Crystal, Space group, System, Method, Calculated energy band gap [eV]
ordered Zr2CTe0.5Se0.5, "P-6m2, no. 187", -, HSE06 hybrid DFT, 0.00
Nb-Mo-Al compound Nb5Mo4Al, "P4/mmm, no. 123", "(110) surface plane, 6.9 Å thick film", r²SCAN+SOC, 0.00
CoPtZn2, Fm-3m, "(110) surface, 4.2 Å film", HSE03, 0.00
Sr4SbBr5, "C2/m, no. 12", -, BEEF-vdW, 1.65